First-principles data

Compound; Case; Method; Remark; Energy barrier for permeation from the gas phase to the highest saddle point on the most favourable path through the glass [eV]; Ea for diffusion (highest transition state on the easiest route through the glass vs. the most stable site) [eV]
SiO2 (amorphous); one HCl molecule, bottleneck geometry for a single cell: centre to nearest atom of the empty glass 2.05 Å, ring composition 9 Si and 9 O, shortest guest–glass separation H···O 1.70 Å; r²SCAN on r²SCAN+rVV10 geometries; "not checked against measurements; a learned potential made the glass"; 1.54; 1.76